{"formula": "hexagonal WTaS4", "sg": "No. 187", "case": "neutral Ta-site vacancy, 24-atom cell, from the pure elements", "xc": "MACE-MPA-0 (machine-learned potential)", "remark": "doubtful: it includes the strain energy of another functional's geometry", "formation energy [eV]": 5.45}
{"formula": "tetragonal tungsten digermanide", "sg": "No. 139", "case": "neutral W-site vacancy, 48-atom cell, W-rich", "xc": "PET-MAD-S 1.6 (machine-learned potential)", "formation energy [eV]": 1.77}
{"formula": "rhombohedral thallium arsenic selenide", "sg": "No. 160", "case": "neutral As-site vacancy, 28-atom cell, from the pure elements", "xc": "PET-MAD-S 1.6 (machine-learned potential)", "formation energy [eV]": 1.37}
{"formula": "orthorhombic Hf2TiWSi8", "sg": "No. 21", "case": "neutral C interstitial defect, 24-atom cell, from the pure elements", "xc": "PBE", "formation energy [eV]": 2.46}
{"formula": "Sn2S3Te", "sg": "P3m1", "case": "neutral S-on-Sn antisite (next to 6 S), 24-atom cell, from the pure elements", "xc": "LDA", "remark": "doubtful: it includes the strain energy of another functional's geometry", "formation energy [eV]": 2.68}
{"formula": "willemite-II silicon nitride", "case": "neutral N-site vacancy, 28-atom cell, Si-rich", "xc": "rSCAN", "remark": "doubtful: it includes the strain energy of another functional's geometry", "formation energy [eV]": 3.87}
{"formula": "hexagonal yttrium oxide", "sg": "No. 164", "case": "neutral O-site vacancy (4-fold site), 30-atom cell, Y-rich", "xc": "MACE-MPA-0 (machine-learned potential)", "formation energy [eV]": -0.04}
{"formula": "monoclinic HfZrGe2O8", "sg": "No. 5", "case": "neutral O-site vacancy (site 2 of 2), 24-atom cell, from the pure elements", "xc": "r2SCAN", "formation energy [eV]": 4.39}
{"formula": "orthorhombic HfPtSi", "sg": "No. 62", "case": "neutral Pt-on-Si antisite, 24-atom cell, from the pure elements", "xc": "PBE", "formation energy [eV]": 1.25}
{"formula": "trigonal Sn2GeSi", "sg": "No. 156", "case": "neutral Ge-site vacancy (next to 4 Si), 32-atom cell, from the pure elements", "xc": "PBEsol", "formation energy [eV]": 1.51}
{"formula": "fcc ruthenium", "case": "neutral O interstitial defect, 27-atom cell, from the pure elements", "xc": "PBE", "formation energy [eV]": 0.86}
{"formula": "FeI3", "sg": "P-31m", "case": "neutral Fe vacancy, 24-atom cell, Fe-rich", "xc": "rev-vdW-DF2", "formation energy [eV]": 0.73}